Calculated properties

## gallium phosphide GaP, Cd-on-Ga substitution
DD-RSH-CAM results
remark: this method missed its lab check
max. stable charge state q: 0.00 e
lower limit of the stable charge states: -1 e

## magnesium cadmium telluride Mg3CdTe4 [P-43m, cubic], Ga-on-Mg substitution, an ordered alloy
DD-RSH-CAM results
remark: this method missed its lab check
max. stable charge state q: 1 e
lower limit of the stable charge states: -1 e

## Al4Sb3As [P-43m, cubic], Cl-on-Sb substitution, an ordered alloy
r2SCAN+rVV10 with HSE06 band edges results
max. stable charge state q: 2 e
lower limit of the stable charge states: 0.00 e

## magnesium zinc selenide MgZnSe2 [P-4m2, tetragonal], interstitial Mn atom, an ordered alloy
HSE06 results
remark: a lower state may be missing; a further charge may be stable; this method missed its lab check
max. stable charge state q: 2 e
lower limit of the stable charge states: 0.00 e

## BiSbTe3 [P2/m], interstitial N, an ordered alloy
HSE06 results
remark: a lower state may be missing; a further charge may be stable; this method missed its lab check
max. stable charge state q: 0.00 e
lower limit of the stable charge states: -1 e

## gallium aluminum phosphide Ga3AlP4 [P-43m, cubic], interstitial Na atom, an ordered alloy
HSE06 results
remark: a lower state may be missing; this method missed its lab check
max. stable charge state q: 1 e
lower limit of the stable charge states: 0.00 e

## tetragonal perovskite TiBaO3, Nb-on-Ba substitution
DD-RSH-CAM results
remark: the perfect host is probably unstable at 0 K; a further charge may be stable
max. stable charge state q: 3 e
lower limit of the stable charge states: 0.00 e

## bixbyite In2O3 [Ia-3, cubic], As-on-O substitution
r2SCAN with HSE06 band edges results
remark: the carriers may be the host's own; a charge may not be stable; a further charge may be stable; this method missed its lab check
max. stable charge state q: 7 e

## Zn4SeS3 [P-43m, cubic], interstitial Ta atom, an ordered alloy
DD-RSH-CAM results
remark: a lower state may be missing; a charge may not be stable; this method missed its lab check
max. stable charge state q: 5 e

## InAlP2 [P-4m2], Br on P's site
HSE06 results
remark: a further charge may be stable
max. stable charge state q: 2 e
lower limit of the stable charge states: 0.00 e

## luzonite Ga3AlAs4 [P-43m], interstitial Ta, an ordered alloy
DD-RSH-CAM results
remark: a lower state may be missing; this method missed its lab check
max. stable charge state q: 2 e
lower limit of the stable charge states: -1 e

## AlSb [F-43m], Ba on Al's site
DD-RSH-CAM results
remark: this method missed its lab check
max. stable charge state q: 1 e
lower limit of the stable charge states: -1 e

## Al2SbAs [P-4m2, tetragonal], interstitial K atom, an ordered alloy
r2SCAN+rVV10 with HSE06 band edges results
remark: a lower state may be missing
max. stable charge state q: 1 e
lower limit of the stable charge states: 0.00 e

## cadmium telluride CdTe, interstitial Al atom
r2SCAN+rVV10 with HSE06 band edges results
remark: a lower state may be missing
max. stable charge state q: 3 e
lower limit of the stable charge states: 0.00 e

## gallium aluminum antimonide GaAlSb2 [P-4m2, tetragonal], Be-on-Ga substitution, an ordered alloy
DD-RSH-CAM results
remark: this method missed its lab check
max. stable charge state q: 0.00 e
lower limit of the stable charge states: -1 e

## gallium aluminum nitride GaAl7N8 [Cm, monoclinic], interstitial Li atom, an ordered alloy
r2SCAN with HSE06 band edges results
remark: a lower state may be missing
max. stable charge state q: 1 e
lower limit of the stable charge states: 0.00 e